DFT results

ZnHfSb [P4/nmm] was studied in DFT-PBEsol, where its elastic constant C33 equals 196.6 GPa, its elastic constant C44 equals 49.88 GPa, its Poisson's ratio (Hill average) equals 0.275, its longitudinal speed of sound in a polycrystal equals 3.938 km/s, its transverse speed of sound in a polycrystal equals 2.194 km/s and its elastic Debye temperature equals 265.9 K.